| Compound | Space group | System | Functional | Mean outward shift of the defect site's first shell of neighbours [Å] | Largest shift of a host atom [Å] |
|---|---|---|---|---|---|
| InOTi3 | Cmcm | neutral V_{Ti} defect (15-fold site), 30-site supercell | DFT-r2SCAN | 0.087 | 0.093 |